Computed values

* triclinic Cs2PbTe2 (#2): HSE06 theoretical band gap 1.91 eV